Computed values

ordered TiCl1.5Br1.5 (space group Amm2) / rev-vdW-DF2 / volume 25.8 Å³ per atom